Task: estimate the vdW-DF2 result for W(NtBu)2(NMe2)2 adsorbed on bare Pd(111) (molecularly adsorbed at 0.61 per nm²) (remark: may include a relaxation of the slab itself).
Answer: shortest N_ads–Pd_surf bond distance 2.25 Å